| formula | system | theory | remark | core-level O 1s binding-energy shift (relative to the mean line inside the amorphous SiO2 without the defect) [eV] | initial-state part of the O 1s shift (relative to the mean line inside the amorphous SiO2 without the defect) [eV] | final-state (screening) part of the O 1s shift (relative to the mean line inside the amorphous SiO2 without the defect) [eV] |
|---|---|---|---|---|---|---|
| 4H-SiC slab with SiO2-covered polar surfaces | O atom (bonded to 1 Si at 1.60 Å and 1 Sb at 2.01 Å with an angle of 112°; bonded to the added Sb; 2.9 Å into the amorphous SiO2 from the interface at the Si face (0001) of 4H-SiC) at a Si dangling bond (backed by three O) with Sb in place of the Si (charge 0; 4.8 Å into the amorphous SiO2 from the interface at the Si face (0001) of 4H-SiC) in a stack | PBEsol ΔSCF on HSE06 geometries | atoms' shifts narrowly missed their lab check; one small model of the interface | -1.19 | -0.34 | -0.85 |